padmaite (BiPdSe); DFT (r2SCAN); resistivity rise at 300 K: 0.35 % per K; resistivity at 77 K: 9.3 μΩ cm; resistivity of 8nm wire along best of three axes at 300 K: 97 μΩ cm; current weighted mean free path at 300 K: 7.9 nm; Drude lifetime at 300 K: 12 fs; electronic thermal conductivity by Wiedemann Franz at 300 K: 15 W/(m K)
MgPd7As2 [I4/mmm]; DFT (r2SCAN); resistivity rise at 300 K: 0.35 % per K; resistivity at 77 K: 2.5 μΩ cm; resistivity of 8nm wire along best of three axes at 300 K: 33 μΩ cm; current weighted mean free path at 300 K: 16 nm; Drude lifetime at 300 K: 21 fs; electronic thermal conductivity by Wiedemann Franz at 300 K: 53 W/(m K)
antiperovskite Y3SnC; DFT (r2SCAN); resistivity rise at 300 K: 0.38 % per K; resistivity at 77 K: 5.0 μΩ cm; resistivity of 8nm wire along best of three axes at 300 K: 68 μΩ cm; current weighted mean free path at 300 K: 7.0 nm; Drude lifetime at 300 K: 15 fs; electronic thermal conductivity by Wiedemann Franz at 300 K: 22 W/(m K)
tetragonal Sr2PdPt3Al4 [#115]; DFT (r2SCAN); resistivity rise at 300 K: 0.36 % per K; resistivity at 77 K: 4.5 μΩ cm; resistivity of 8nm wire along best of three axes at 300 K: 32 μΩ cm; current weighted mean free path at 300 K: 7.2 nm; Drude lifetime at 300 K: 9.8 fs; electronic thermal conductivity by Wiedemann Franz at 300 K: 31 W/(m K)
YSn2 [Cmcm]; PBEsol + spin-orbit coupling; resistivity rise at 300 K: 0.35 % per K; resistivity at 77 K: 4.0 μΩ cm; resistivity of 8nm wire along best of three axes at 300 K: 30 μΩ cm; current weighted mean free path at 300 K: 8.0 nm; Drude lifetime at 300 K: 9.8 fs; electronic thermal conductivity by Wiedemann Franz at 300 K: 36 W/(m K)
tetragonal Nb2Ge [#140]; DFT (r2SCAN); resistivity rise at 300 K: 0.36 % per K; resistivity at 77 K: 10 μΩ cm; resistivity of 8nm wire along best of three axes at 300 K: 62 μΩ cm; current weighted mean free path at 300 K: 3.1 nm; Drude lifetime at 300 K: 6.9 fs; electronic thermal conductivity by Wiedemann Franz at 300 K: 11 W/(m K)
tetragonal HfCuGe2 [#129]; PBEsol + spin-orbit coupling; resistivity rise at 300 K: 0.36 % per K; resistivity at 77 K: 3.3 μΩ cm; resistivity of 8nm wire along best of three axes at 300 K: 35 μΩ cm; current weighted mean free path at 300 K: 7.2 nm; Drude lifetime at 300 K: 10 fs; electronic thermal conductivity by Wiedemann Franz at 300 K: 34 W/(m K)
tetragonal BaMg2Au2 [#139]; PBEsol + spin-orbit coupling; resistivity rise at 300 K: 0.35 % per K; resistivity at 77 K: 3.7 μΩ cm; resistivity of 8nm wire along best of three axes at 300 K: 30 μΩ cm; current weighted mean free path at 300 K: 9.8 nm; Drude lifetime at 300 K: 14 fs; electronic thermal conductivity by Wiedemann Franz at 300 K: 41 W/(m K)
La5InAl5 [P-6m2]; DFT (r2SCAN); resistivity rise at 300 K: 0.35 % per K; resistivity at 77 K: 27 μΩ cm; resistivity of 8nm wire along best of three axes at 300 K: 170 μΩ cm; current weighted mean free path at 300 K: 2.4 nm; Drude lifetime at 300 K: 7.7 fs; electronic thermal conductivity by Wiedemann Franz at 300 K: 5.2 W/(m K)
tetragonal BaGa4 [#139]; DFT (r2SCAN); resistivity rise at 300 K: 0.35 % per K; resistivity at 77 K: 4.0 μΩ cm; resistivity of 8nm wire along best of three axes at 300 K: 41 μΩ cm; current weighted mean free path at 300 K: 10 nm; Drude lifetime at 300 K: 10 fs; electronic thermal conductivity by Wiedemann Franz at 300 K: 34 W/(m K)
WMo3 [Fm-3m]; PBEsol + spin-orbit coupling; resistivity rise at 300 K: 0.38 % per K; resistivity at 77 K: 0.82 μΩ cm; resistivity of 8nm wire along best of three axes at 300 K: 18 μΩ cm; current weighted mean free path at 300 K: 12 nm; Drude lifetime at 300 K: 12 fs; electronic thermal conductivity by Wiedemann Franz at 300 K: 100 W/(m K)
tetragonal Li2AgSn2 [#141]; DFT (r2SCAN); resistivity rise at 300 K: 0.36 % per K; resistivity at 77 K: 2.7 μΩ cm; resistivity of 8nm wire along best of three axes at 300 K: 41 μΩ cm; current weighted mean free path at 300 K: 15 nm; Drude lifetime at 300 K: 15 fs; electronic thermal conductivity by Wiedemann Franz at 300 K: 46 W/(m K)
AuCu3-type YPt3; DFT (r2SCAN); resistivity rise at 300 K: 0.35 % per K; resistivity at 77 K: 2.9 μΩ cm; resistivity of 8nm wire along best of three axes at 300 K: 26 μΩ cm; current weighted mean free path at 300 K: 11 nm; Drude lifetime at 300 K: 13 fs; electronic thermal conductivity by Wiedemann Franz at 300 K: 51 W/(m K)
cubic Sr4Bi3 [#220]; DFT (r2SCAN); resistivity rise at 300 K: 0.34 % per K; resistivity at 77 K: 40 μΩ cm; resistivity of 8nm wire along best of three axes at 300 K: 240 μΩ cm; current weighted mean free path at 300 K: 4.2 nm; Drude lifetime at 300 K: 8.8 fs; electronic thermal conductivity by Wiedemann Franz at 300 K: 4.2 W/(m K)
B2 LaIn; DFT (r2SCAN); resistivity rise at 300 K: 0.34 % per K; resistivity at 77 K: 11 μΩ cm; resistivity of 8nm wire along best of three axes at 300 K: 87 μΩ cm; current weighted mean free path at 300 K: 8.8 nm; Drude lifetime at 300 K: 11 fs; electronic thermal conductivity by Wiedemann Franz at 300 K: 16 W/(m K)
tetragonal ThCu2Si2 [#139]; DFT (r2SCAN); resistivity rise at 300 K: 0.37 % per K; resistivity at 77 K: 4.1 μΩ cm; resistivity of 8nm wire along best of three axes at 300 K: 46 μΩ cm; current weighted mean free path at 300 K: 9.7 nm; Drude lifetime at 300 K: 14 fs; electronic thermal conductivity by Wiedemann Franz at 300 K: 29 W/(m K)
rhombohedral Nb2W3Mo2 [#166]; PBEsol + spin-orbit coupling; resistivity rise at 300 K: 0.38 % per K; resistivity at 77 K: 0.65 μΩ cm; resistivity of 8nm wire along best of three axes at 300 K: 15 μΩ cm; current weighted mean free path at 300 K: 18 nm; Drude lifetime at 300 K: 20 fs; electronic thermal conductivity by Wiedemann Franz at 300 K: 130 W/(m K)
orthorhombic CaPd5Si2 [#71]; DFT (r2SCAN); resistivity rise at 300 K: 0.36 % per K; resistivity at 77 K: 3.1 μΩ cm; resistivity of 8nm wire along best of three axes at 300 K: 15 μΩ cm; current weighted mean free path at 300 K: 10 nm; Drude lifetime at 300 K: 14 fs; electronic thermal conductivity by Wiedemann Franz at 300 K: 42 W/(m K)
Heusler LuCu2In [#225]; DFT (r2SCAN); resistivity rise at 300 K: 0.35 % per K; resistivity at 77 K: 2.8 μΩ cm; resistivity of 8nm wire along best of three axes at 300 K: 26 μΩ cm; current weighted mean free path at 300 K: 10 nm; Drude lifetime at 300 K: 12 fs; electronic thermal conductivity by Wiedemann Franz at 300 K: 52 W/(m K)
monoclinic PdAg2 [#12]; DFT (r2SCAN); resistivity rise at 300 K: 0.35 % per K; resistivity at 77 K: 0.35 μΩ cm; resistivity of 8nm wire along best of three axes at 300 K: 8.2 μΩ cm; current weighted mean free path at 300 K: 56 nm; Drude lifetime at 300 K: 53 fs; electronic thermal conductivity by Wiedemann Franz at 300 K: 360 W/(m K)
Mg2Zr3Pd3 [P63/mcm]; DFT (r2SCAN); resistivity rise at 300 K: 0.35 % per K; resistivity at 77 K: 23 μΩ cm; resistivity of 8nm wire along best of three axes at 300 K: 95 μΩ cm; current weighted mean free path at 300 K: 1.6 nm; Drude lifetime at 300 K: 4.9 fs; electronic thermal conductivity by Wiedemann Franz at 300 K: 6.0 W/(m K)
tetragonal BaAuSn3 [#107]; DFT (r2SCAN); resistivity rise at 300 K: 0.34 % per K; resistivity at 77 K: 4.2 μΩ cm; resistivity of 8nm wire along best of three axes at 300 K: 32 μΩ cm; current weighted mean free path at 300 K: 13 nm; Drude lifetime at 300 K: 12 fs; electronic thermal conductivity by Wiedemann Franz at 300 K: 37 W/(m K)
tetragonal LuZnSn2 [#129]; PBEsol + spin-orbit coupling; resistivity rise at 300 K: 0.34 % per K; resistivity at 77 K: 5.2 μΩ cm; resistivity of 8nm wire along best of three axes at 300 K: 39 μΩ cm; current weighted mean free path at 300 K: 6.4 nm; Drude lifetime at 300 K: 7.3 fs; electronic thermal conductivity by Wiedemann Franz at 300 K: 30 W/(m K)
rhombohedral SrCu2Ga [#166]; DFT (r2SCAN); resistivity rise at 300 K: 0.35 % per K; resistivity at 77 K: 2.9 μΩ cm; resistivity of 8nm wire along best of three axes at 300 K: 16 μΩ cm; current weighted mean free path at 300 K: 8.8 nm; Drude lifetime at 300 K: 10 fs; electronic thermal conductivity by Wiedemann Franz at 300 K: 51 W/(m K)